Simulation summary

DFT (PBEsol) run on FeSi-type ruthenium monosilicide (P213), -2.25% biaxial (001) strain at constant perpendicular cell length finished: elastic strain energy = 23.18 meV/atom, mean in-plane stress σ_∥ (positive = tensile) = -13.43 GPa
PET-OMAD-S (machine-learned potential) run on ordered Ge0.75Si0.25 (P3m1), +2.4% uniaxial strain parallel to [1-100] finished: elastic strain energy = 4.488 meV/atom, longitudinal stress in uniaxial tension (+) or compression (−) = 2.685 GPa
MACE-MPA-0+D3(BJ) (machine-learned potential) run on ordered Ga0.5Al0.5Se0.5S0.5 (P3m1), +2.4% biaxial (0001) strain at constant perpendicular cell length finished: elastic strain energy = 10.09 meV/atom, mean in-plane stress σ_∥ (positive = tensile) = 2.644 GPa
DFT (PBE) run on CsHSO4 (P21/c), -1% biaxial strain in the (100) plane finished: elastic strain energy = 0.436 meV/atom, mean in-plane stress σ_∥ (positive = tensile) = -0.195 GPa
DFT (PBE) run on ordered In0.5Ga0.5N (Cm), +1.5% uniaxial strain parallel to [100] finished: elastic strain energy = 1.768 meV/atom, longitudinal stress in uniaxial tension (+) or compression (−) = 2.824 GPa
PBE+D3(BJ) run on NbW3S5Se3 (Pm), under biaxial strain of +1.5% in the (001) plane finished: elastic strain energy = 6.057 meV/atom, mean in-plane stress σ_∥ (positive = tensile) = 3.595 GPa
DFT (PBEsol) run on ordered ThNBr0.5Cl0.5 (P21/m), under biaxial strain of -3% in the (001) plane finished: elastic strain energy = 17.47 meV/atom, mean in-plane stress σ_∥ (positive = tensile) = -5.051 GPa
PET-OMAD-S (machine-learned potential) run on ordered Cu2Sb0.25As0.75 (Amm2), under biaxial strain of -0.5% in the (010) plane finished: elastic strain energy = 0.356 meV/atom, mean in-plane stress σ_∥ (positive = tensile) = -0.840 GPa
r2SCAN meta-GGA run on CsSnBrI2 perovskite (P4/mmm), +1.5% biaxial strain in the (001) plane (remark: doubtful) finished: elastic strain energy = 2.683 meV/atom
MACE-MPA-0 (machine-learned potential) run on ordered Mg0.5Zn0.5O (P3m1), under biaxial strain of +0.8% in the (0001) plane finished: elastic strain energy = 1.054 meV/atom, mean in-plane stress σ_∥ (positive = tensile) = 1.640 GPa
GFN1-xTB (tight binding) run on Ge5Si (Imm2), +1% biaxial strain in the (001) plane finished: elastic strain energy = 1.559 meV/atom, mean in-plane stress σ_∥ (positive = tensile) = 1.041 GPa
GFN1-xTB (tight binding) run on moissanite-6H (silicon carbide), under biaxial strain of -1.2% in the (11-20) plane finished: elastic strain energy = 4.636 meV/atom, mean in-plane stress σ_∥ (positive = tensile) = -5.566 GPa
PET-OMat-S+D3(BJ) (machine-learned potential) run on BiSbS2 (P3m1), under biaxial strain of +2.4% in the (0001) plane finished: elastic strain energy = 6.626 meV/atom, mean in-plane stress σ_∥ (positive = tensile) = 1.645 GPa
DFT (PBEsol) run on Ag5PS4I2 (Amm2), under biaxial strain of -1% in the (001) plane finished: elastic strain energy = 0.751 meV/atom, mean in-plane stress σ_∥ (positive = tensile) = -0.513 GPa
DFT (PBE) run on CdZnSeTe (P3m1), -1.5% uniaxial strain along [1-100] finished: elastic strain energy = 1.109 meV/atom, longitudinal stress in uniaxial tension (+) or compression (−) = -0.758 GPa
MACE-MPA-0+D3(BJ) (machine-learned potential) run on Mg4ZrSnO8 (P2/m), under biaxial strain of +4.5% in the (001) plane finished: elastic strain energy = 30.18 meV/atom, mean in-plane stress σ_∥ (positive = tensile) = 6.482 GPa
DFT-LDA run on 2H-gallium(II) sulfide, under biaxial strain of -1.5% in the (0001) plane finished: elastic strain energy = 4.573 meV/atom, mean in-plane stress σ_∥ (positive = tensile) = -2.418 GPa
DFT (PBEsol) run on TiSi3O8 (P3m1), -1.2% uniaxial strain parallel to [1-100] finished: elastic strain energy = 0.977 meV/atom, longitudinal stress in uniaxial tension (+) or compression (−) = -1.300 GPa
MACE-MPA-0+D3(BJ) (machine-learned potential) run on BaPbTi2O6 (P4/mmm), under biaxial strain of +2% in the (110) plane finished: elastic strain energy = 10.70 meV/atom, mean in-plane stress σ_∥ (positive = tensile) = 6.591 GPa
DFT-LDA run on W2MoSi6 (C222), under biaxial strain of -1% in the (001) plane (remark: doubtful: it includes the strain energy of another functional's geometry) finished: elastic strain energy = 0.025 meV/atom
SevenNet-0 (machine-learned potential) run on Mg6N2PSb (P4/mmm), -3.6% uniaxial strain parallel to [110] finished: elastic strain energy = 6.245 meV/atom, longitudinal stress in uniaxial tension (+) or compression (−) = -3.638 GPa
DFT-LDA run on Ni2OSI2 (Pmm2), shear strain of +1.2% between the [010] and [001] directions (remark: doubtful: it relaxed to a cell whose proportions differ from the given one's by over 8%) finished: elastic strain energy = 0.041 meV/atom, shear stress σ_s = 0.060 GPa
DFT (PBEsol) run on InGa2Al2N5 (Cm), +2.4% uniaxial strain along [001], other dimensions held finished: elastic strain energy = 4.995 meV/atom, longitudinal stress in uniaxial tension (+) or compression (−) = 5.857 GPa
DFT (PBE) run on Bi2SeTe2, sheet, -2% in-plane uniaxial strain perpendicular to the shortest lattice vector finished: elastic strain energy = 2.171 meV/atom, uniaxial stress as force per unit width (positive for tension) = -1.050 N/m
AM05 run on layered hexagonal scandium mononitride, -1% uniaxial strain parallel to [0001] (remark: doubtful: it includes the strain energy of another functional's geometry) finished: elastic strain energy = 2.047 meV/atom
MACE-MPA-0 (machine-learned potential) run on ScBN2 (Cm), under biaxial strain of +2.4% in the (100) plane finished: elastic strain energy = 13.33 meV/atom, mean in-plane stress σ_∥ (positive = tensile) = 7.466 GPa
DFT (PBEsol) run on o-hafnia (Pca21), +2% biaxial (001) strain at constant perpendicular cell length (remark: doubtful) finished: elastic strain energy = 13.72 meV/atom
DFT (PBEsol) run on PbS2 (lead(IV) sulfide) (I4/mcm), under biaxial strain of +0.5% in the (100) plane finished: elastic strain energy = 0.164 meV/atom, mean in-plane stress σ_∥ (positive = tensile) = 0.291 GPa
DFT (PBEsol) run on Ba2AlTaO6 (barium aluminum tantalate) (P4/mmm), shear strain of +1.8% between the [100] and [001] directions finished: elastic strain energy = 1.673 meV/atom, shear stress σ_s = 2.320 GPa
PET-OMAD-S (machine-learned potential) run on ScInO3 (R3c), under biaxial strain of -4.5% in the (0001) plane finished: elastic strain energy = 47.90 meV/atom, mean in-plane stress σ_∥ (positive = tensile) = -14.64 GPa
DFT (PBE) run on ordered Zr0.5Ti0.5O2 (I-4m2), under biaxial strain of +1.5% in the (001) plane finished: elastic strain energy = 4.307 meV/atom, mean in-plane stress σ_∥ (positive = tensile) = 3.681 GPa
rev-vdW-DF2 run on ordered Hg0.5Zn0.5Te (R3m), +3% biaxial (0001) strain at constant perpendicular cell length finished: elastic strain energy = 15.45 meV/atom, mean in-plane stress σ_∥ (positive = tensile) = 2.364 GPa